## HfSnSe₃ [P2₁/m]
HSE results
computed E_gap: 0.35 eV

## K₃PdIn₂O₆ [C2/m]
HSE results
computed E_gap: 2.53 eV